First-principles data

CaPdAsO6 (space group P312)
functional: r2SCAN
rms thermal displacement of O atoms parallel to c at 298 K: 0.090 Å
√⟨u_⊥c²⟩ of O at 298 K: 0.082 Å

K2SnO6H6 (space group R-3, rhombohedral)
functional: r2SCAN
rms thermal displacement of H atoms parallel to c at 298 K: 0.164 Å
√⟨u_⊥c²⟩ of H at 298 K: 0.162 Å

marcasite-type RuTe2 (space group Pnnm, orthorhombic)
functional: r2SCAN
u_rms(Ru) along a at 298 K: 0.058 Å
u_rms(Ru) along b at 298 K: 0.056 Å
rms thermal displacement of Ru atoms parallel to c at 298 K: 0.059 Å
u_rms(Te) along a at 298 K: 0.063 Å
u_rms(Te) along b at 298 K: 0.061 Å
rms thermal displacement of Te atoms parallel to c at 298 K: 0.064 Å

brownmillerite-type GaMnCa2O5 (space group Pnma, orthorhombic)
functional: r2SCAN+U
u_rms(Ca) along a at 298 K: 0.094 Å
u_rms(Ca) along b at 298 K: 0.079 Å
rms thermal displacement of Ca atoms parallel to c at 298 K: 0.085 Å
u_rms(Mn) along a at 298 K: 0.057 Å
u_rms(Mn) along b at 298 K: 0.082 Å
rms thermal displacement of Mn atoms parallel to c at 298 K: 0.059 Å

Lu2CoS2O14Te2 (space group P-1, triclinic)
functional: r2SCAN+U
u_rms(Lu) along a at 298 K: 0.081 Å
u_rms(Lu) along b at 298 K: 0.087 Å
rms thermal displacement of Lu atoms parallel to c at 298 K: 0.088 Å
u_rms(Co) along a at 298 K: 0.080 Å
u_rms(Co) along b at 298 K: 0.096 Å
rms thermal displacement of Co atoms parallel to c at 298 K: 0.092 Å

Y4N2Te2S (space group C2/m, monoclinic)
functional: r2SCAN
u_rms(Y) along a at 298 K: 0.083 Å
u_rms(Y) along b at 298 K: 0.076 Å
rms thermal displacement of Y atoms parallel to c at 298 K: 0.080 Å
u_rms(N) along a at 298 K: 0.090 Å
u_rms(N) along b at 298 K: 0.080 Å
rms thermal displacement of N atoms parallel to c at 298 K: 0.085 Å

Ba2SiO2S2 (space group P21/m)
functional: r2SCAN
u_rms(Ba) along a at 298 K: 0.103 Å
u_rms(Ba) along b at 298 K: 0.098 Å
rms thermal displacement of Ba atoms parallel to c at 298 K: 0.100 Å
u_rms(Si) along a at 298 K: 0.085 Å
u_rms(Si) along b at 298 K: 0.087 Å
rms thermal displacement of Si atoms parallel to c at 298 K: 0.092 Å

InCdSbTe (space group R3m, rhombohedral)
functional: r2SCAN+rVV10
rms thermal displacement of Te atoms parallel to c at 298 K: 0.125 Å
√⟨u_⊥c²⟩ of Te at 298 K: 0.134 Å

MnOF (space group C2/m)
functional: r2SCAN+U
u_rms(F) along a at 298 K: 0.089 Å
u_rms(F) along b at 298 K: 0.110 Å
rms thermal displacement of F atoms parallel to c at 298 K: 0.088 Å

K2PdH4 (space group I4/mmm)
functional: r2SCAN
rms thermal displacement of K atoms parallel to c at 298 K: 0.154 Å
√⟨u_⊥c²⟩ of K at 298 K: 0.170 Å
rms thermal displacement of Pd atoms parallel to c at 298 K: 0.131 Å
√⟨u_⊥c²⟩ of Pd at 298 K: 0.140 Å
rms thermal displacement of H atoms parallel to c at 298 K: 0.238 Å
√⟨u_⊥c²⟩ of H at 298 K: 0.192 Å

Sc2Cs3Cl9 (space group R-3c, rhombohedral)
functional: r2SCAN+rVV10
rms thermal displacement of Cs atoms parallel to c at 298 K: 0.171 Å
√⟨u_⊥c²⟩ of Cs at 298 K: 0.152 Å
rms thermal displacement of Sc atoms parallel to c at 298 K: 0.126 Å
√⟨u_⊥c²⟩ of Sc at 298 K: 0.123 Å
rms thermal displacement of Cl atoms parallel to c at 298 K: 0.152 Å
√⟨u_⊥c²⟩ of Cl at 298 K: 0.148 Å

LaMnOSe2 (space group C2/m)
functional: r2SCAN
u_rms(O) along a at 298 K: 0.098 Å
u_rms(O) along b at 298 K: 0.086 Å
rms thermal displacement of O atoms parallel to c at 298 K: 0.093 Å
u_rms(Se) along a at 298 K: 0.091 Å
u_rms(Se) along b at 298 K: 0.097 Å
rms thermal displacement of Se atoms parallel to c at 298 K: 0.093 Å